Simulation summary

| compound | space group | system | theory | remark | result |
|---|---|---|---|---|---|
| ordered Mg0.5Cd0.5S0.75Te0.25 | R3m, rhombohedral | - | HSE12 | - | calculated smallest direct gap 1.679 eV |
| LiSnBr3 | - | neutral Sn-site vacancy (V(Sn)) in a sheet, 20-atom cell | DFT (PBEsol) | doubtful | ionization energy 6.09 eV |
| PtNi3(0 1 0) slab | C2/m, monoclinic | 7.8 Å film | DFT (PBEsol) | - | work function 4.84 eV |
| Ni2CuIn | I-4m2, tetragonal | - | PET-OMat-S (machine-learned potential) | - | formation energy -0.02 eV/atom |
| silver lanthanum double molybdate | I-4, tetragonal | Zn on the Ag site (Zn(Ag)), 1 in 4 | DFT-LDA | doubtful: it includes the strain energy of another functional's geometry | substitution energy -0.59 eV |
| YAg2Si2 | I4/mmm, tetragonal | Ti on the Y site (Ti(Y)), 1 in 5 | DFT (PBEsol) | doubtful | net spin moment of the cell 0.225 μB |
| CoAg2Cu2(1 0 1) slab | I4/mmm, tetragonal | 8.1 Å film | PBEsol+DMFT | - | largest lasting moment of a d shell in the paramagnet 1.702 μB; largest instantaneous moment of a d shell 1.873 μB |
| BaCaZnSe3 | Cmcm, orthorhombic | neutral Se-site vacancy (V(Se)) (6-fold site), 36-atom cell, from the pure elements | DFT-LDA | doubtful: it includes the strain energy of another functional's geometry | formation energy 4.21 eV |
| Ti5GeSi2 | Fmmm | As substituting for Si, 1 in 8 | DFT (PBEsol) | - | substitution energy -0.40 eV |
| strontium zirconium trioxide(0 0 1) slab | C2/c, monoclinic | 11.1 Å film | DFT (r2SCAN) | - | surface energy 1.06 J/m2 |
| chalcopyrite magnesium germanium diarsenide | - | Ga on the Mg site (Ga(Mg)), 1 in 8 | hybrid DFT (HSE06) | - | calculated widest gap near the Fermi level 0.945 eV; calculated gap between filled and empty levels 0.000 eV |
| HfTaNb | P3m1, trigonal | - | MS1 | - | density of states within about 0.4 eV of the Fermi level 1.240 states/eV per atom |